DFT results

Q: What does transition-state theory on ωB97M-V//r2SCAN+rVV10 give for the reaction O-H* + BCl3 → O-BCl2* + HCl on amorphous SiO2 with 4.1 OH per nm² (1.45 nm² cell, gas at 10 Pa) (remark: r2SCAN+rVV10 missed its lab check on sticking probabilities; one patch of a glass that a learned potential made; the slab has a lower form)?
A: The Arrhenius parameter Ea for the rate constant from the adsorbed state at 250 °C is 0.33 eV, the log10(k/s⁻¹) from the adsorbed state at 250 °C is 9.8, the log10 of the reverse rate constant in s⁻¹ at 250 °C is 7.6 and the log10 of the reactive sticking coefficient at 250 °C is -0.5.

Task: estimate the transition-state theory on HSE06-D3(BJ)//r2SCAN+rVV10 result for the reaction O-H* + Ru(cymene)(chd) → O-Ru(cymene)(chd·H)* (Ru(cymene)(chd) = (1,3-cyclohexadiene)(p-cymene)ruthenium) on β-Si₃N₄(0001) surface terminated with 6.0 OH nm⁻² and 6.0 NH nm⁻² (1.50 nm² cell, gas at 10 Pa) (remark: r2SCAN+rVV10 missed its lab check on sticking probabilities; a lower path may exist; the slab has a lower form).
Answer: Arrhenius parameter Ea for the rate constant from the adsorbed state at 250 °C 1.56 eV, log10(k/s⁻¹) from the adsorbed state at 250 °C -1.9, log10 of the reverse rate constant in s⁻¹ at 250 °C 5.7 and log10 of the forward turnover frequency in s⁻¹ at 250 °C, neglecting the reverse reaction -8.7